Q: What does DD-RSH-CAM give for a Ru_i center in Al2MgO4 spinel?
A: The d_NN(Ru–O) at q = -2 is 2.06 Å.